DFT results

[r²SCAN] gallium vanadate (space group Cmcm): volume = 11 Å³ per atom
[r²SCAN] Pd3Pb2Te2 (space group R-3m): energy of formation = -0.4 eV per atom
[r²SCAN] LaCu2Zn3 (space group P6/mmm): volume = 17 Å³ per atom
[r²SCAN] LiBiO2 (space group Ibam): density = 7.17 g/cm³, energy above competing phases = 6 meV/atom, cohesive energy = 3.98 eV/atom
[r²SCAN] KZn2PS (space group I4mm), gap: G0W0, wavelength: 589, thickness: 500: calculated Kane energy of the transition across the least direct gap = 1.70 eV
[r2SCAN+rVV10] CoWCl7 (space group P42/mmc): net moment = 0.0 μB per atom
[r²SCAN] CsNiO2 (space group Cmce): density = 4.94 g/cm³, energy above competing phases = 70 meV/atom, cohesive energy = 4.01 eV/atom
[r²SCAN] PdPtS2 (space group Pmmm): calculated least direct gap = 0.25 eV
[r2SCAN+U] KCoMn2O6 (space group Cmcm) (remark: the magnetic order is undecided): net moment = 0.6 μB per atom
[GGA-PBE] EuPt2In (space group Cmcm): volume = 22 Å³ per atom
[r2SCAN+rVV10] Rb3TiCl4F2 (space group I4/mmm): volume = 27 Å³ per atom
[r²SCAN] UIrO6 (space group R-3): bulk modulus = 32 GPa